With rMS-RPBEl, we obtain for Y$_2$Pb (space group #129) a density of electronic states g(E) within roughly 0.2 eV on either side of the Fermi level of 0.628 states/eV per atom. Calculations on CoPd3 (space group Pmmn) with DFT (r2SCAN) yield a density of electronic states g(E) within roughly 0.2 eV on either side of the Fermi level of 0.897 states/eV per atom, a spin polarisation of the electronic states near the Fermi level of -64.23 % and a maximum site-projected spin moment of 2.337 Bohr magnetons. Experimentally, CoPd3 (phase not stated) has an ordered moment of 2 μB (for Co, neutron diffraction). With PBEsol+SOC, we obtain for Co$_4$Ni$_3$Cu (space group #10) a density of electronic states g(E) within roughly 0.2 eV on either side of the Fermi level of 1.064 states/eV per atom, a maximum site-projected spin moment of 1.686 Bohr magnetons and a magnitude of the largest atomic orbital magnetic moment of 0.078 Bohr magnetons. Calculations on La$_4$SnPTe$_2$ (space group #10) with hybrid DFT (HSE06) yield a density of electronic states g(E) within roughly 0.2 eV on either side of the Fermi level of 0.303 states/eV per atom, a modulus of rigidity (Hill average) of 34.12 GPa, a Hill Young's modulus E$_H$ of 85.66 GPa, an isotropic Poisson ratio (VRH) of 0.255, an aggregate compressional wave velocity V$_P$ of 4.131 km s⁻¹ and a polycrystalline shear wave velocity of 2.368 km s⁻¹. Calculations on Sr$_5$Ag (space group #123) (+2% biaxial strain in the (100) plane, other dimensions held) with DFT (r2SCAN) yield a density of electronic states g(E) within roughly 0.2 eV on either side of the Fermi level of 1.136 states/eV per atom and a direction-averaged in-plane stress σ$_{ip}$ (positive for tension) of 0.704 GPa. Calculations on Ti$_3$NiS$_6$ (space group #148) (+0.8% biaxial strain in the (0001) plane) with BEEF-vdW yield a density of electronic states g(E) within roughly 0.2 eV on either side of the Fermi level of 0.398 states/eV per atom, an energy difference ΔE with respect to the unstrained lattice of 0.963 meV atom⁻¹ and a direction-averaged in-plane stress σ$_{ip}$ (positive for tension) of 1.300 GPa. With DFT (r2SCAN), we obtain for In$_3$BSb$_4$ (space group #38) a density of electronic states g(E) within roughly 0.2 eV on either side of the Fermi level of 0.077 states/eV per atom. Calculations on Ta$_2$Nb$_5$ (space group #139) (-1% biaxial strain in the (001) plane) with DFT (r2SCAN) yield a density of electronic states g(E) within roughly 0.2 eV on either side of the Fermi level of 1.383 states/eV per atom, an energy difference ΔE with respect to the unstrained lattice of 3.193 meV atom⁻¹ and a direction-averaged in-plane stress σ$_{ip}$ (positive for tension) of -2.592 GPa. With DFT-PBEsol, we obtain for ZrRu$_3$N$_4$ (space group #65) a density of electronic states g(E) within roughly 0.2 eV on either side of the Fermi level of 0.917 states/eV per atom. Calculations on SnSiTe$_3$ (space group #162) (+1.5% biaxial strain in the (0001) plane, other dimensions held) with r2SCAN+rVV10 yield a density of electronic states g(E) within roughly 0.2 eV on either side of the Fermi level of 0.411 states/eV per atom, an energy difference ΔE with respect to the unstrained lattice of 3.644 meV atom⁻¹ and a direction-averaged in-plane stress σ$_{ip}$ (positive for tension) of 1.222 GPa. With WC, we obtain for YCrRh$_6$ (space group #123) a density of electronic states g(E) within roughly 0.2 eV on either side of the Fermi level of 0.882 states/eV per atom. Calculations on Cr2AgN (space group Pmmn) with DFT (r2SCAN) (remark: not the ground state) yield a density of electronic states g(E) within roughly 0.2 eV on either side of the Fermi level of 0.586 states/eV per atom, a spin polarisation of the electronic states near the Fermi level of 8.05 % and a maximum site-projected spin moment of 3.161 Bohr magnetons.